{"formula": "ZnIr4Fe", "sg": "P4/mmm, tetragonal", "xc": "DFT (r2SCAN)", "remark": "not the ground state", "magnetic moment [μ_B/atom]": 0.49}
{"formula": "MnPbBr4", "sg": "P2/m, monoclinic", "case": "isolated sheet, 3 ML", "xc": "HISS", "magnetic moment [μ_B/atom]": 0.83}